First-principles data

rubidium-intercalated graphite (RbC8), n-type conduction by r²SCAN + spin-orbit coupling (remark: The undoped crystal's own electrons and holes change the coefficient by 10 μV/K or more up to 10²⁰ per cm³ at 300 K, up to 10²⁰ at 600 K and up to 10²¹ at 900 K, and the second set's often at heavier doping and lower temperature too. Those values hang on the overlap, and on giving electrons and holes the same relaxation time. r2SCAN can close a real gap. HSE06 gives these bands no gap) → Seebeck coefficient α for a doping density of 1e+18/cm³ at 900 K -20 μV/K, Seebeck coefficient α for a doping density of 1e+19/cm³ at 900 K -20 μV/K, Seebeck coefficient α for a doping density of 1e+20/cm³ at 900 K -20 μV/K, Seebeck coefficient α for a doping density of 1e+21/cm³ at 900 K -18 μV/K
SrCa3Si2 (Pmc2_1, #26) by HSE06 + spin-orbit coupling → Seebeck coefficient along a at zero doping and T = 600 K -683 μV/K, Seebeck coefficient along a at zero doping and T = 900 K -465 μV/K, intrinsic b-axis thermopower at 600 K -500 μV/K, intrinsic b-axis thermopower at 900 K -417 μV/K, intrinsic Seebeck coefficient along the c axis at 600 K 384 μV/K, intrinsic Seebeck coefficient along the c axis at 900 K 171 μV/K